Simulation summary

DD-PBE0 on HSE06 geometries gives a Sb_{N} center in AlN (charge +3, spin 3/2, about C3v symmetry, nucleus: Al with 4 N at 1.84 to 1.96 Å and 1 Al at 2.55 Å, 4.62 Å from the atom with the most spin, mean of 3 alike) (remark: the ground state is unsure) a ²⁷Al nuclear quadrupole coupling constant (NQCC) of -10.4 MHz and a spin density integrated over the atom's Voronoi cell of 0.012 electrons.
ωB97X-D3(BJ) predicts that the gas-phase protolysis MoOCl4 + HBr → MoOBrCl3 + HCl has a r_Mo–Br (new bond in product 1) of 2.42 Å, a MBO(Mo–Br) for the new bond in the first product of 1.11, a Mo Hirshfeld charge (first product) of 0.79 e, a length of the newly formed H–Cl bond in the second product of 1.28 Å and a MBO(H–Cl) for the new bond in the second product of 0.99.
r2SCAN+rVV10 gives Ta on Cd's site in zinc-blende CdTe [F-43m] a d_NN(Ta–Te) at q = +1 of 2.74 Å and a displacement of Ta from the lattice site in charge state +1 of 0.05 Å.
transition-state theory on RPBE//r2SCAN+rVV10 gives the etch step (*O)2SiF2 + COF2(g) → (*O)SiF3 + *OCOF (COF2 breaking the Si-O back bond; once the site has reacted with 1 HF) on amorphous SiO2 with 4.1 F per nm² (at the Si that starts bonded to F at 1.56, F at 1.57, O at 1.60 and O at 1.60 Å, whose 1.60 Å bond breaks, 1.45 nm² cell) (remark: r2SCAN+rVV10 missed its lab check on barriers; one patch of a glass that a learned potential made; one site of one small amorphous model; the surface is metastable, as it has a lower form) a log10 of the forward rate per vacant site (s⁻¹) from the gas at a reactant partial pressure of 1 Torr and 25 °C of -40.7, a log10 of the forward rate per vacant site (s⁻¹) from the gas at a reactant partial pressure of 1 Torr and 250 °C of -23.1 and a log10 of the forward rate per vacant site (s⁻¹) from the gas at a reactant partial pressure of 1 Torr and 600 °C of -13.5.
DFT-r2SCAN gives an In atom (bonded to 4 O at 2.03 to 2.09 Å) in amorphous oxide of In and Zn in the atomic ratio 2:1 (defect-free, quenched sample 8) (remark: such values missed their lab check, which had only other elements; a learned potential made the glass) a ¹¹⁵In quadrupolar coupling constant C_Q of 241 MHz and a quadrupolar asymmetry parameter η_Q of 0.82.
DFT-HSE06 predicts that N on O's site with added H near the interface of amorphous Al2O3 on amorphous InGa3Zn2O8 (0.2 Å into the amorphous InGa3Zn2O8 from interface 1) (remark: one site in one model; not checked against measurements) has a binding energy of H relative to interstitial H at 5.5 Å into the amorphous InGa3Zn2O8, positive for bound, E_F at the a-InGa3Zn2O8 CBM of 1.36 eV.
transition-state theory on HSE06-D3(BJ)//r2SCAN+rVV10 gives the etch step (*N)2(*NH)SiH + H2O(g) → (*N)2SiH(OH)···*NH2 (H2O adding across the Si-N back bond (to *NH)) on (0001)-oriented β-Si3N4 covered by NH2 and NH species at respective areal densities of 6.0 and 6.0 per nm² (1.50 nm² cell) (remark: r2SCAN+rVV10 missed its lab check on barriers) a log10 of the rate constant in s⁻¹ for reaction from the adsorbed state at 25 °C of -15.7 and a log10 of the rate constant in s⁻¹ for reaction from the adsorbed state at 250 °C of -3.6.
DFT-r2SCAN gives an In atom (neighbours O at 2.06, 2.08, 2.16, 2.25 and 2.40 Å; nearest metal Zn at 3.23 Å; 2.36 Å from the defect) at interstitial H (charge +1; as a hydroxyl; nearest metals In at 2.4 Å, Zn at 2.4 Å, Zn at 2.5 Å, Zn at 2.6 Å and Zn at 2.7 Å) in amorphous mixed oxide of indium, gallium and zinc in the atomic proportions 2:1:3 (remark: not checked against measurements; a learned potential made the glass; without the cell's charged background, about 0.2 eV higher per unit of positive charge; with the core hole its sign may differ) an In 1s XPS binding energy shift (initial-state approximation) referenced to the mean of all In sites in the defect-free film of 0.67 eV and an initial-state contribution to the In 1s binding energy shift, referenced to the same atom with no defect present of 0.38 eV.